{"compound": "non-crystalline In–Ga–Zn oxide with [In]:[Ga]:[Zn] = 3:1:1", "system": "O atom (of a hydroxyl; neighbours In at 2.10 Å (which has 6 O), In at 2.11 Å (5 O), In at 2.25 Å (6 O); H at 0.991 Å; 0.99 Å from the defect) at interstitial H (charge +1; as a hydroxyl; nearest metals In at 2.3 Å, In at 2.6 Å, In at 2.7 Å, In at 2.9 Å and In at 3.3 Å)", "method": "r2SCAN ΔSCF", "remark": "a learned potential made the glass; includes a lasting rearrangement of the glass; without the cell's charged background, about 0.2 eV higher per unit of positive charge", "O 1s binding energy relative to the average for oxygen in the defect-free film [eV]": 1.34}
{"compound": "Si4O5N2 on Si(001)", "system": "Si dangling bond (backed by two N and one O) with added Cl (charge 0; 4.2 Å into the amorphous Si4O5N2 from the interface; nearest its centre are Cl at 1.0 Å, Si at 1.0 Å and O at 2.1 Å) in a stack", "method": "PBEsol on HSE06 geometries", "remark": "atoms' shifts narrowly missed their lab check; one small model of the interface", "initial-state shift in the 2p binding energy of one silicon atom caused by the defect centered 1.0 Å away [eV]": 0.89, "initial-state shift in the 1s binding energy of one oxygen atom caused by the defect centered 2.1 Å away [eV]": 0.28, "initial-state shift in the 1s binding energy of one nitrogen atom caused by the defect centered 2.1 Å away [eV]": 0.09, "initial-state shift in the 1s binding energy of one nitrogen atom caused by the defect centered 2.4 Å away [eV]": 0.25, "initial-state shift in the 2p binding energy of one silicon atom caused by the defect centered 2.7 Å away [eV]": 0.16, "initial-state shift in the 1s binding energy of one nitrogen atom caused by the defect centered 2.8 Å away [eV]": -0.02}
{"compound": "α-aluminum oxide", "system": "defect pair of zinc replacing aluminum and a copper interstitial defect (Zn_Al–Cu_i), ground-state configuration in each charge state", "method": "r²SCAN", "remark": "not checked against measurements", "algebraically smallest eigenvalue of Pij, the elastic dipole tensor, in the 0 charge state (positive if the crystal expands) [eV]": 25.5, "middle principal value of the elastic dipole tensor Pij at q = 0 (positive = expands the crystal) [eV]": 25.5, "maximum eigenvalue of the elastic dipole tensor Pij for q = 0 (positive = expansive) [eV]": 26.5}
{"compound": "Ru(0001), with a quarter layer of O in hcp hollows (2×2)", "system": "band of the rock of CH3 bonded to C (mixed with the twist of CH2 bonded to C and Zn; the 3rd highest in wavenumber of 4 such; 3 modes per cell) at the reacting site after the step ZnEt2 → ZnEt* + Et*, 1.0 nm² cell", "method": "r2SCAN+rVV10", "remark": "such values missed their lab check in r2SCAN+rVV10; the product may have lower forms", "intensity-weighted ⟨ν̃_harm⟩ [cm-1]": 944, "harmonic frequency ω of the deuterated analog (D for H) [cm-1]": 693}
{"compound": "clean Ag(111)", "system": "surface Ag atom (bonded to H and 9 Ag, and to N of the adsorbate; 0.1 Å above the adsorbate-free surface's top heavy atom) beside the adsorbed product of the step N2H4 → NHNH2* + H* (N2H4 dissociates at a bond to H), θ = 0.87 nm⁻²", "method": "r2SCAN on r2SCAN+rVV10 geometries", "remark": "the product may have lower forms", "Ag Bader charge (ground state) [e]": 0.20, "final-state Bader charge of Ag, including the core-hole charge [e]": 0.65}
{"compound": "tungsten (W)", "system": "niobium-vacancy complex (NbW–VW), at the global minimum of its migration energy profile", "method": "GGA-PBEsol", "remark": "this method missed its lab check", "Ω_rel [Å3]": -3.9}
{"compound": "non-crystalline In–Ga–Zn oxide with [In]:[Ga]:[Zn] = 1:1:4", "system": "O atom (of a hydroxyl; neighbours Ga at 1.92 Å (which has 5 O), Zn at 2.00 Å (4 O), In at 2.35 Å (6 O); H at 1.008 Å; 1.01 Å from the defect) at interstitial H (charge +1; as a hydroxyl; nearest metals Zn at 2.4 Å, Ga at 2.4 Å, Zn at 2.6 Å, In at 2.7 Å and Ga at 2.8 Å)", "method": "HSE06 ΔSCF on r2SCAN geometries", "remark": "a learned potential made the glass; includes a lasting rearrangement of the glass; without the cell's charged background, about 0.2 eV higher per unit of positive charge", "O 1s binding energy relative to the average for oxygen in the defect-free film [eV]": 2.17}
{"compound": "shorted capacitor of wurtzite Al0.67Sc0.33N (0001) on Pt(111) and under Ti(0001)", "system": "8 cation planes thick, ordered alloy with zigzag chains of the rarer cation, fcc Pt and hcp Ti strained to fit the film, single domain, polarized away from the top interface", "method": "RPBE on r2SCAN+rVV10 geometries", "remark": "the same calculation in HSE06 missed its lab check; an electrode reconstructed; an interface reacted", "n-type SBH (polarization away from the interface) [eV]": 0.99, "electron Schottky barrier height with polarization pointing toward the interface [eV]": 2.06, "hole Schottky barrier height with polarization pointing away from the interface [eV]": 2.16, "EF − EV at the interface that the polarisation points towards [eV]": 1.09}
{"compound": "an extra Ni atom in amorphous LaAlO3", "system": "charge +3, Fermi level at mid-gap, mean over cells' lowest sites", "method": "PBEsol on r2SCAN geometries", "remark": "not checked against measurements; a learned potential made the glass", "formation energy in the Ni-rich limit (bulk Ni reference) [eV]": 2.98, "solution energy referenced to the isolated Ni atom [eV]": -2.48}
{"compound": "scandium trialuminide (Al3Sc)", "space_group": "Pm-3m", "system": "randomly distributed Ti_Sc substitutional defects, 48% of Sc sites, equivalent to 12.0 per 100 total lattice sites", "method": "GGA-PBEsol", "minimum interatomic distance r_min for Ti-Ti pairs [angstrom]": 3.96, "closest Ti···Sc contact [angstrom]": 3.95, "closest Ti···Al contact [angstrom]": 2.77, "minimum interatomic distance r_min for Sc-Sc pairs [angstrom]": 3.95, "closest Sc···Al contact [angstrom]": 2.80, "minimum interatomic distance r_min for Al-Al pairs [angstrom]": 2.78}
{"compound": "TS2 for the aqueous ClO⁻ oxidation of the Ge-Si bond in the GeH(SiH3)(OH)-SiH3 cluster model of SiGe", "system": "3 further explicit waters, etchant at 1 mol/L, multistep oxidation; at this point: Ge-O forms, Ge-Si breaks and O-Cl breaks", "method": "B3LYP-D4/C-PCM", "d(Ge–Si) for the bond to the leaving group [angstrom]": 2.468, "abs(ν_imag) [cm-1]": 285, "d(Ge–O) of the forming bond [angstrom]": 2.827, "angle between the forming bond and the leaving-group bond [°]": 39}
{"compound": "wurtzite AlN", "space_group": "P63mc", "system": "P on N's site, charge +4", "method": "r²SCAN", "remark": "metastable, as the same atoms form a lower defect", "Bader partial charge q on one nitrogen atom lying 2.2 Å from the defect center [e]": -2.21, "Bader partial charge q on one aluminum atom lying 2.2 Å from the defect center [e]": 2.35, "Bader partial charge q on one aluminum atom lying 2.3 Å from the defect center [e]": 2.33, "Bader partial charge q on one nitrogen atom lying 2.4 Å from the defect center [e]": -2.18, "Bader partial charge q on one aluminum atom lying 2.6 Å from the defect center [e]": 2.40, "Bader partial charge q on one aluminum atom lying 2.7 Å from the defect center [e]": 2.33}
{"compound": "rhombohedral LAO", "space_group": "R-3c", "system": "defect pair of calcium replacing lanthanum and nitrogen replacing oxygen (CaLa–NO), ground-state configuration in each charge state", "method": "r²SCAN", "remark": "rough, as the host's stress is far from linear; depends on the cell's size; not checked against measurements", "relaxation volume in charge state +4 with the Fermi level at the valence band maximum [Å3]": 12.8, "relaxation volume of the defect with charge +4, electron chemical potential at the CBM [Å3]": 9.0, "slope of defect formation energy vs. (001) biaxial tensile strain, charge state +4, Fermi level at VBM [meV/%]": -206, "lowest slope of formation energy vs. tensile strain among defect orientations, uniaxial stress along [100], charge +4, Fermi level at the valence band maximum [meV/%]": -151, "maximum strain derivative of the defect formation energy over orientations, uniaxial tension along [100], charge state +4, Fermi level at the VBM [meV/%]": 129}
{"compound": "baddeleyite (zirconium dioxide)", "system": "defect pair of niobium replacing zirconium and an oxygen interstitial (Nb_Zr–O_i), charge -2, spin 1/2, about C1 symmetry, nucleus: O with 2 Zr at 2.05 to 2.08 Å and 1 Nb at 2.14 Å, 2.14 Å from the atom with the most spin", "method": "r2SCAN on HSE06 geometries", "CQ(¹⁷O) [MHz]": 2.38, "spin density integrated over the atom's Voronoi cell [electrons]": 0.015}
{"compound": "initially bare Si0.5Ge0.5(100), with buckled dimers (p(2×2)), after adsorbing 4.9 HF per nm²", "system": "1.23 nm² cell", "method": "r2SCAN+rVV10", "remark": "a rebuilt layer, which a real surface needn't reach; one random arrangement of the alloy", "broken backbonds per supercell": 5}
{"compound": "clean Cu(111)", "system": "ordered monolayer of the alcohol C10H5F17O (R-OH → RO* + ½ H2, R = 1H,1H,2H,2H-perfluorodecyl), surface density 3.64 molecules per nm², 2 in each cell", "method": "BEEF-vdW on rev-vdW-DF2 geometries", "remark": "this kind of calculation missed its lab check; such changes were mostly too negative", "Φ_coated − Φ_uncoated [eV]": 0.89}
{"compound": "α-cristobalite SiO2(101) with 4.9 single silanols per nm²", "system": "band of the La-O stretch of O bonded to Hf and La (mixed with the skeletal bend at Hf bonded to three N and O; 2 modes per cell) at the reacting site after the step La-O-H* + Hf(NMe2)4 → La-O-Hf(NMe2)3* + HNMe2 (earlier: LaCp3 binds at O-H and loses Cp as CpH, then H2O replaces the grafted group's Cp with OH, releasing CpH (twice)), 1.6 nm² cell", "method": "r2SCAN+rVV10", "remark": "other bonds also changed, which the equation doesn't show; the product may have lower forms", "mean internuclear distance r of the bonds taking part in the stretch [angstrom]": 2.238, "Cartesian force constant of the bonded pair projected onto the bond axis [eV/Å²]": 6.7}
{"compound": "adsorbate-free Si(100) with tilted dimers in a p(2×2) arrangement", "system": "band of the bend of CH bonded to two C and Hf (mixed with the C-C stretch of CH bonded to two C and Hf; the 4th highest in wavenumber of 6 such; 2 modes per cell) at the reacting site after the step HfCp(NMe2)3 → Hf(C5H5)(NMe2)2* + NMe2*, lateral cell size 1.2 nm²", "method": "r2SCAN+rVV10", "remark": "the product may have lower forms", "intensity-weighted ⟨ν̃_harm⟩ [cm-1]": 1031, "harmonic frequency ω of the deuterated analog (D for H) [cm-1]": 787}
{"compound": "boron nitride (BN)", "space_group": "F-43m", "system": "defect pair of oxygen replacing nitrogen and a boron-site vacancy (ON–VB), charge 0, spin 1, about C3v symmetry, nucleus: B with 4 N at 1.56 Å, 2.88 Å from the atom with the most spin, mean of 6 alike", "method": "HSE", "e²qQ/h for ¹¹B [MHz]": -0.04, "spin density integrated over the atom's Voronoi cell [electrons]": -0.002, "spin-up minus spin-down p occupation in the atom's PAW sphere [electrons]": -0.001}
{"compound": "gas-phase dissociative electron attachment e⁻ + As(NH2)(OtBu)2 → As(OtBu)2⁻ + NH2", "method": "ωB97M-V//ωB97X-D3(BJ)", "remark": "not checked against measurements", "reaction threshold energy from thermochemistry at 0 K [eV]": 2.06}
{"compound": "Ta-doped rutile GeO2 (P42/mnm) with 2.08% of the Ge sites substituted (7.5×10²⁰ cm⁻³)", "system": "periodic array of neutral dopants, at the undoped r2SCAN lattice, site symmetry mmm", "method": "r²SCAN", "remark": "not checked against measurements", "average distance from Ta to its nearest neighbors [angstrom]": 1.991, "min. NN distance of Ta [angstrom]": 1.983, "longest first-neighbour distance around the tantalum atom [angstrom]": 1.995, "distance of Ta from the ideal lattice position [angstrom]": 0.00, "magnetic moment per impurity atom [Bohr magnetons]": 0.85, "average first-nearest-neighbor (1NN) distance at the host site prior to substitution [angstrom]": 1.888}
{"compound": "non-crystalline In–Ga–Zn oxide with [In]:[Ga]:[Zn] = 2:3:1", "system": "O atom (bonded to 1 In, 1 Ga and 1 Zn; 3.65 Å from the defect) at interstitial H (charge +1; as a hydroxyl; nearest metals Zn at 2.5 Å, In at 2.7 Å, Zn at 2.7 Å, In at 2.8 Å and Ga at 3.1 Å)", "method": "r²SCAN", "remark": "not checked against measurements; a learned potential made the glass; includes a lasting rearrangement of the glass; without the cell's charged background, about 0.2 eV higher per unit of positive charge; with the core hole its sign may differ", "initial-state oxygen 1s core-electron binding energy minus its mean value in the film without defects [eV]": -0.78, "initial-state O 1s core-level binding energy shift relative to the same atom in the defect-free structure [eV]": 0.01}
{"compound": "zinc(II) oxide (ZnO)", "space_group": "P63mc", "system": "wurtzite, equibiaxial tensile strain in the (11-20) plane, out-of-plane stress relaxed", "method": "RPBE", "remark": "not checked against measurements", "ideal biaxial tensile strength σid (first peak in true stress) [GPa]": 17.3, "biaxial engineering strain at peak stress [%]": 11.4}
{"compound": "tetragonal STO", "space_group": "I4/mcm", "system": "technetium replacing titanium (TcTi), spin magnetic moments of 1 and 2 μB in charge states +2 and +1, respectively", "method": "DD-r2SCAN", "remark": "depends on the cell's size; may include a distortion of the host itself; such values missed their lab check", "luminescence band width at 0 K for capture of an electron by the defect with charge +2 [eV]": 0.51, "emission linewidth at 0 K for hole capture by the +1 charge state [eV]": 0.49}
{"compound": "slab model of the tetragonal HfO2 (112) surface (P42/nmc, free-standing, 8 cation layers)", "system": "hkl in the 3.6 × 3.6 × 5.2 Å cell setting, NH-for-O substitution at 1 per 36 Å² on each face", "method": "r2SCAN+rVV10", "remark": "not checked against measurements; it may have no barrier to the lower form; sensitive to the arrangement of H; only metastable; the k-mesh can miss a band edge", "electron affinity referenced to the mean vacuum level of the two surfaces [eV]": 1.52, "calculated electronic band gap (counting any surface states) [eV]": 4.3}
{"compound": "V_Si near the interface of Hf0.5Zr0.5O2-capped SiO2 on Si(001)", "system": "4-fold Si-coordinated site in Si, 7.2 Å away from interface 1, where the upper Si(001) face meets SiO2", "method": "HSE", "remark": "one site in one model; one charge is only metastable; a nearby site is lower; a lower state of another sort isn't counted; this method missed its lab check", "+2/+1 trap level above the silicon valence band edge [eV]": -0.11, "energy from the +2/+1 defect level up to the conduction band minimum of silicon [eV]": 1.24, "thermodynamic charge-state transition energy (+2/+1) measured from the valence band top of amorphous SiO2 [eV]": 3.87, "trap level (+2/+1) below EC of a-SiO2 [eV]": 3.61, "thermodynamic charge-state transition energy (+2/+1) measured from the valence band top of amorphous Hf0.5Zr0.5O2 [eV]": 3.00, "trap level (+2/+1) below EC of a-Hf0.5Zr0.5O2 [eV]": 2.30}
{"compound": "clean GaSb(110) surface", "system": "etch step (*Sb)2(*SbCl)GaCl → the surface without it + GaCl(g) (GaCl leaving; once the site has reacted with 1 Cl2), lateral cell area of 1.58 nm²", "method": "r2SCAN+rVV10", "remark": "not checked against measurements", "ΔE to the separated products [eV]": 2.04, "desorption energy (E_des) of the gas-phase product [eV]": 1.10}
{"compound": "(110) CuCl", "system": "reaction Cu* + Cl* + iPrOH(g) → Cu vacancy + Cu(OiPr)(g) + HCl(g) at a top Cu atom (originally bonded to 3 Cl), lateral cell area of 1.60 nm²", "method": "r2SCAN+rVV10", "remark": "this method missed its lab check on which materials etch; the whole slab distorted, so it may not be the real surface", "ΔE_overall per atom removed [eV]": 4.28}
{"compound": "Mn_4 cluster on the clean InP(110) surface", "system": "most stable horizontal arrangement", "method": "r2SCAN+rVV10", "remark": "may include a change of the surface itself; an atom lies within the surface; its magnetic state differs between methods; the flat form isn't level", "shortest intracluster Mn–Mn distance [angstrom]": 2.77, "shortest distance to a surface P atom [angstrom]": 2.37, "net Bader charge of the cluster [e]": 3.26, "net Hirshfeld spin moment of the cluster [Bohr magnetons]": 0.8, "E_adh (vs. isolated cluster at its as-adsorbed geometry, positive if bound) [eV]": 8.95}
{"compound": "non-crystalline In–Ga–Zn oxide with [In]:[Ga]:[Zn] = 1:3:6", "system": "O atom (bonded to 4 Zn at 2.02 to 2.06 Å), pristine, quenched model 8", "method": "LAK on r2SCAN geometries", "remark": "such values missed their lab check; a learned potential made the glass", "C_Q (e²qQ/h) of ¹⁷O [MHz]": -1.39}
{"compound": "Cl on 1L 1T-HfS2 (one adsorbed atom)", "method": "transition-state theory on PBEsol", "remark": "the same calculation in r2SCAN+rVV10 missed its lab check on barriers; the prefactor is assumed, and may be tenfold off", "hopping rate per path in the easiest direction at 25 °C [s⁻¹]": 2.2e+06, "hopping rate per path in the easiest direction at 100 °C [s⁻¹]": 5.4e+07, "hopping rate per path in the easiest direction at 250 °C [s⁻¹]": 2.3e+09, "hopping rate per path in the easiest direction at 400 °C [s⁻¹]": 1.9e+10}
{"compound": "clean rutile GeO2(110)", "system": "ordered monolayer of the alcohol C4H10O (R-OH → RO* + H*, R = butyl, H* on a surface anion), surface density 2.8 molecules per nm², 1 in each cell", "method": "rev-vdW-DF2", "remark": "this kind of calculation missed its lab check; sensitive to the slab's thickness; such tilts were far too large", "polar angle of the tail axis measured from the substrate normal [°]": 67}